First-principles data

Co3Ni (R-3m) (biaxially strained by +1.5% in the (0001) plane) was studied in DFT-LDA, where its calculated band gap equals 0.00 eV. Within DFT-LDA, Cd6MgZnS6Se2 (Fmm2) is found to have a calculated smallest direct gap of 0.902 eV. sulvanite Cu3VS4 (P-43m) was studied in GGA-PBEsol, where its hole mass (harmonic mean over directions) equals 0.698 m_e. BAl6P6Sb (R3m) was studied in TASK, where its density of states within about 0.4 eV of the Fermi level equals 0.071 states/eV per atom. La4InSnGe4 (P4/m) was studied in HSE (remark: doubtful), where its density of states within about 0.2 eV of the Fermi level equals 0.306 states/eV per atom. WAlO4 (C2/m) (+1.2% biaxial strain in the (001) plane) was studied in GGA-PBEsol (remark: doubtful), where its hole mass (harmonic mean over directions) equals 5.161 m_e. CoCu2Ti4 (R-3m) (constrained to the CoCu2Al4 lattice) was studied in HISS, where its calculated band gap equals 0.00 eV. Li2CaPbCl6 (R3) (+3% uniaxial strain along [0001], other dimensions held) was studied in r2SCAN-L, where its electron effective mass equals 1.26 m_e.